Calculated properties

When PbC2Si5 (Cm) is calculated with r2SCAN, the volume is 16.1 Å³/atom.